DFT results

Ir2 Nb3 Ti3 (R32) by DFT (r2SCAN) → unsigned quadrupole coupling constant (QCC) of Nb 122 MHz, highest NQR transition frequency for Nb 20.4 MHz
Ga3 Ru1 Y1 (Pm-3m) by DFT (r2SCAN) → imaginary part of the interband dielectric function at 0.5 eV 43, imaginary part of the interband dielectric function at 0.75 eV 24, imaginary part of the interband dielectric function at 1 eV 16, imaginary part of the interband dielectric function at 1.25 eV 18, imaginary part of the interband dielectric function at 1.5 eV 23, imaginary part of the interband dielectric function at 2 eV 23
mercury oxide (HgO) (P3221) by r²SCAN+rVV10 shifted to the HSE06 gap → ordinary refractive index at 589 nm 2.43, refractive index along the c axis at 589 nm 2.58; vs experiment: HgO (Pnma): refractive index = 2.5 (293 K); HgO (yellow, Pnma): refractive index = 2.37
Cu1 Hf6 Sn2 (P-62m), 119Sn Mössbauer effect by DFT (r2SCAN) → δ_IS (Sn, rel. to CaSnO3 or SnO2) 1.63 mm/s, tin quadrupole splitting Δ -0.73 mm/s, main component V_zz of the EFG tensor at Sn 8.83 ×10²¹ V/m², η_Q(Sn) 0.00
Cd2 F9 Rb3 Sr1 (P-3m1) by DFT (r2SCAN) → energy separation between the two highest valence bands 0.00 eV
Ga2 S1 Se3 Zn1 (P1) by r²SCAN + spin-orbit coupling → r2SCAN gap with SOC 2.09 eV
Cs1 H6 Ir1 Zn1 (P312) by DFT (r2SCAN) → unsigned quadrupole coupling constant (QCC) of Zn 33.1 MHz, highest NQR transition frequency for Zn 9.93 MHz, main component V_zz of the EFG tensor at H 1.27 ×10²¹ V/m², η_Q(H) 0.26, unsigned quadrupole coupling constant (QCC) of H 0.088 MHz, highest NQR transition frequency for H 0.071 MHz
Cd1 Na1 O4 V1 (Cmcm) by r²SCAN + spin-orbit coupling → r2SCAN gap with SOC 3.22 eV
Hg1 Lu3 Ru2 (P4/mmm) by DFT (r2SCAN) → average volume of lutetium atoms by Bader partitioning 14.6 Å3, average volume of ruthenium atoms by Bader partitioning 24.1 Å3, average volume of mercury atoms by Bader partitioning 28.2 Å3
C6H16N2O6 (P21) by r²SCAN+rVV10 → ΔH_f -0.6 eV atom⁻¹
Bi2 F8 Mn1 (C2/m) by r²SCAN+U shifted to the HSE06 gap → direct absorption edge (α = 1 μm⁻¹) 5.83 eV, theoretical optical absorption onset relative to E_g 0.75 eV, direct absorption edge (α = 10 μm⁻¹) 6.43 eV, direct optical absorption coefficient α at λ = 589 nm 0.00 per μm, limiting efficiency of a 0.5-micrometre-thick solar cell based on the direct absorption spectrum 0.0 %
As1 Mg2 Rh3 (R-3m) by DFT (r2SCAN) → imaginary part of the interband dielectric function at 3 eV 9.6, imaginary part of the interband dielectric function at 5 eV 4.8